[r²SCAN+rVV10] 6-atom Bi cluster on the Ir(111) surface, lowest flat-lying form: minimum intra-cluster Bi-Bi bond length = 3.26 Å, closest contact with a surface Ir atom = 2.64 Å, net Bader charge of the cluster = 2.49 e, cluster net spin magnetic moment from Hirshfeld analysis = 0.0 μB, cluster adhesion energy referenced to the unrelaxed gas-phase cluster in its supported shape (positive means bound) = 19.33 eV
[r²SCAN+rVV10] Bi_2/ML-MoTe2 (ML = monolayer), lowest flat-lying form: minimum intra-cluster Bi-Bi bond length = 2.68 Å, closest contact with a surface Te atom = 3.66 Å, net Bader charge of the cluster = 0.06 e, cluster net spin magnetic moment from Hirshfeld analysis = 0.0 μB, cluster adhesion energy referenced to the unrelaxed gas-phase cluster in its supported shape (positive means bound) = 0.45 eV